Computed values

compound & system & method & remark & result \\
\hline
amorphous ternary oxide containing indium and gallium in a mole ratio of 1 to 5 & O atom (bonded to 3 Ga; 2.58 Å from the defect) at an O vacancy holding one H (charge +1; as H on metal; the missing O was bonded to 4 Ga; nearest metals Ga at 1.9 Å, Ga at 2.1 Å, Ga at 2.5 Å, Ga at 2.7 Å and Ga at 3.0 Å) & r2SCAN & such values missed their lab check; a learned potential made the glass; the structure isn't a minimum in HSE06; includes a lasting rearrangement of the glass & NQCC C_Q for ¹⁷O 6.09 MHz; η (EFG) 0.20 \\
amorphous ternary oxide containing indium and zinc in a mole ratio of 1 to 2 & O atom (bonded to 4 Zn; 3.06 Å from the defect) at an O vacancy holding one H (charge +1; as H on metal; the missing O was bonded to 4 Zn; nearest metals Zn at 1.8 Å, Zn at 1.8 Å, Zn at 2.0 Å, Zn at 2.4 Å and Zn at 3.1 Å) & LAK on r²SCAN geometries & such values missed their lab check; a learned potential made the glass & NQCC C_Q for ¹⁷O -2.41 MHz \\